The gallium–fluorine complex (Ga_Si–F_i) in 4H-SiC (No. 186) (4H polytype, charge -1, spin 1/2, on the hexagonal site of Si, about C1 symmetry, nucleus: C with 4 Si at 1.88 to 1.89 Å, 2.81 Å from the atom with the most spin) was studied in r2SCAN on HSE06 geometries (remark: this charge is never the stable one; in a test radical the isotropic part was over 25% off the all-electron value), where its carbon-13 contact hyperfine coupling equals 25.1 MHz and its ¹³C anisotropic hyperfine parameter b (A∥ = a + 2b) equals 5.90 MHz.